Computed values

Formula; Symmetry; Theory; Density of electronic states at εF [per eV per atom]
IrAsO4; #109; r2SCAN; 0.28